DFT results

Calculations on Mg_1 on Fe(100) with RPBE yield an energy change on exchange with a surface atom of 0.002 eV.
With LAK on r2SCAN geometries, we obtain for an O atom (neighbours Ga at 1.85 Å (which has 4 O), Ga at 1.89 Å (4 O), In at 2.13 Å (5 O); 2.38 Å from the defect) at an O vacancy (charge +2; the missing O was bonded to 1 In and 2 Ga; nearest metals Ga at 1.9 Å, In at 2.2 Å, Ga at 2.3 Å, Ga at 3.2 Å and Ga at 3.3 Å) in indium gallium oxide (amorphous, 1 In per 5 Ga) (remark: such values missed their lab check; a learned potential made the glass) a quadrupole coupling C_Q of ¹⁷O of 6.22 MHz and a field-gradient asymmetry η of 0.21.
Calculations on Mo((CH3)3CN)2(N(CH3)2)2* → Mo((CH3)3CN)(N(CH3)2)2* + (CH3)3CN* on Mo(321) with 5.4 CH3/nm² preadsorbed (supercell area of 1.67 nm²) with harmonic transition-state theory on r2SCAN+rVV10//rev-vdW-DF2 (remark: the same calculation in rev-vdW-DF2 missed its lab check on clean surfaces' barriers; the layer rearranges into a higher form than its reference, and a lower one may exist; an adsorbed state may be short-lived; the barrier may be far too high, as the path may not begin at the reactant's lowest pose; the search may have missed a lower arrangement of the layer; no saddle was found on the path; may be too fast, as any rise to the separated fragments isn't counted) yield a log10 of the forward rate constant in s⁻¹ (200 °C) of 5.7, a log10 of the forward rate constant in s⁻¹ (300 °C) of 6.8 and a log10 of the forward rate constant in s⁻¹ (400 °C) of 7.6.
With r2SCAN+rVV10, we obtain for the etch step (*Ge)GeH2(OH) + HCl(g) → *GeH + GeH2Cl(OH)(g) (HCl breaking the last Ge-Ge back bond) on H-terminated Ge(111) (one H per surface Ge atom) (cell area 1.25 nm²) (remark: this method missed its lab check on barriers) an activation barrier (from the adsorbed state) of 1.56 eV, a transition-state energy (relative to the separated reactants) of 1.15 eV and a reverse barrier (from the adsorbed products) of 1.58 eV.
Calculations on the etch step (*Ge)(*Si)(*SiF)GeF + F(g) → (*Ge)(*Si)GeF2 + *SiF• (F• breaking the Ge-Si dimer bond, from the Ge side) on Si0.5Ge0.5(100)(2×1) with one F per dimer atom (at a site where one Ge atom starts bonded to F at 1.74, Si at 2.40, Si at 2.47, Ge at 2.44 Å, 1.22 nm² cell) with HSE06-D3(BJ)//r2SCAN+rVV10 (remark: not checked against measurements; one random arrangement of the alloy) yield a reaction energy (from the separated reactants to the product) of -3.05 eV.
Calculations on the band of the O-H stretch of OH bonded to Hf (one mode per cell) at the reacting site after the step (O)2Hf(NEtMe)2* + H2O → (O)2Hf(NEtMe)(OH)* + HNEtMe (earlier: Hf(NEtMe)4 binds at O-H and loses NEtMe as HNEtMe, then the grafted group loses NEtMe as HNEtMe to another O-H) on amorphous SiO2 with 4.1 OH per nm² (1.5 nm² cell) with PBEsol (remark: one small patch, and a learned potential made the glass; the product may have lower forms) yield a mean length of the stretching bonds of 0.966 Å.
With HISS, we obtain for Re on Mg's site in MgO [Fm-3m] (net spin 1 μB at charge 0 and 0 μB at charge -1) a mass-weighted displacement ΔQ between the charge states (0/-1) of 1.13 amu^½ Å and a largest displacement of an atom between the charge states (0/-1) of 0.09 Å.
Calculations on a C atom (bonded to 3 H and Hf, and to 3 Ru of the surface) of intact adsorbed Hf(MeCp)2Me(OMe) on bare Ru(0001) (coverage 0.63 per nm²) with r2SCAN ΔSCF on r2SCAN+rVV10 geometries (remark: its lab check passed, but had no case like this; partly dissociated, with a bond stretched by over 18%; at best metastable, as a reacted form is lower) yield a core-level C 1s binding energy (from the Fermi level, calibrated to one measured line) of 284.71 eV.